Computed values

Compound	Space group	System	Functional	Remark	Equilibrium activation energy for diffusion by the Nb vacancy mechanism, relative to its most stable site (Nb-rich limit) [eV]	Activation energy for Nb-vacancy-mediated diffusion at equilibrium under N-rich conditions, referenced to the most stable site [eV]
Nb2N	P-31m	Ti solute, chemical-potential range limited by precipitation of the pure elements or by vacancies forming spontaneously, without other compounds as competing phases	r2SCAN meta-GGA	this method missed its lab check	6.06	4.48